Calculated properties

At the PET-OMat-S (machine-learned potential) level, FeCoPtNi intermetallic (I-4m2) shows an incompressibility of 136 GPa.
According to DFT (PBEsol), Fe8Al3 intermetallic (R-3m) has an incompressibility of 176 GPa.